Computed values

[harmonic transition-state theory on rev-vdW-DF2] elementary step Ti(CH3)Cl3* → Ti(CH2)Cl3* + H* on the H-precovered (17.1 per nm²) Al-terminated Al3Ti(110) surface, 1.4 nm² cell (remark: this method missed its lab check on clean surfaces' barriers; the search may have missed a lower arrangement of the layer; a lower path may have been missed; may be too fast, as any rise to the separated fragments isn't counted): log10(k_f/s⁻¹) at 200 °C = 1.3, log10(k_f/s⁻¹) at 300 °C = 3.2, log10(k_f/s⁻¹) at 400 °C = 4.6
[DFT-r2SCAN] silicon, Se_Si–Sn_Si center, net spin 1 μB at charge +1 and 0 μB at charge 0 (remark: this method missed its lab check): (0/1+) level relative to the valence band maximum = 0.62 eV, (0/1+) level's depth below the conduction band minimum = 0.15 eV